Computed values

[r²SCAN+rVV10] clean m-HfO₂(001), surface Hf atom (bonded to 4 O and 3 H, and to B of the adsorbate; 0.8 Å below the adsorbate-free surface's top heavy atom) beside reacted B2H6 (split into BH2 (on Hf and O) and BH4 (on Hf)), coverage 0.95 per nm² (remark: the surface is metastable, as it has a lower form; other products may be lower): shortest Hf-O bond distance = 1.92 Å, distance from Hf to its farthest bonded O neighbor = 2.18 Å, shortest Hf-H bond distance = 2.15 Å, distance from Hf to its farthest bonded H neighbor = 2.16 Å, Hf–B bond length to the adsorbate = 2.32 Å